| compound | symmetry | system | method | remark | result |
|---|---|---|---|---|---|
| amorphous InGaZnO4 of low density (5.24 g/cm³) | - | O atom (bonded to 3 In; 3.07 Å from the defect) at an O vacancy holding two H (charge 0; as two H on metals; the missing O was bonded to 2 Ga and 1 Zn; nearest metals Ga at 1.7 Å, Ga at 1.9 Å, Zn at 3.4 Å, In at 3.9 Å and Ga at 4.1 Å) | r²SCAN | not checked against measurements; a learned potential made the glass; with the core hole its sign may differ | initial-state contribution to the O 1s binding energy shift from the average over O atoms in the defect-free film -0.14 eV; ΔEB(O 1s, initial state) with respect to the same site in the defect-free cell -0.19 eV |
| α-cristobalite SiO2(101) surface with a single-silanol density of 4.9 nm⁻² | - | reaction O-TaCl4* + NH3 → O-TaCl3(NH2)* + HCl (co-reactant's ligand exchange; following O-H* + TaCl5 → O-TaCl4* + HCl; the grafted Ta is bonded to one O and one OH of the surface), lateral cell area of 1.63 nm² | transition-state theory on RPBE//r2SCAN+rVV10 | r2SCAN+rVV10 missed its lab check on barriers; the products lie above the transition state | decadic logarithm of the rate per available site in 1/s, from the gas phase over the barrier, at 1 Torr and 400 °C 0.1; log k (base 10, s⁻¹) referenced to the adsorbed state, T = 100 °C -5.8; log k (base 10, s⁻¹) referenced to the adsorbed state, T = 200 °C -2.0; log k (base 10, s⁻¹) referenced to the adsorbed state, T = 300 °C 0.5; log k (base 10, s⁻¹) referenced to the adsorbed state, T = 400 °C 2.2 |
| CH3CH2CH3 on the (0001) surface of ruthenium | - | - | rev-vdW-DF2 | - | internal C-C bond length of the adsorbate 1.52 Å |
| monoclinic HfO2 | P21/c | interstitial O, charge -1, spin 1/2, about C1 symmetry, nucleus: O with 3 Hf at 2.04 to 2.14 Å, 2.51 Å from the atom with the most spin | HSE | this charge is never the stable one | oxygen-17 hyperfine interaction tensor eigenvalue closest to zero -2.60 MHz; intermediate-magnitude principal value of the ¹⁷O hyperfine tensor -2.67 MHz; ¹⁷O HFC principal value Aii (greatest in magnitude) -20.4 MHz; A_iso^core(¹⁷O) 4.71 MHz |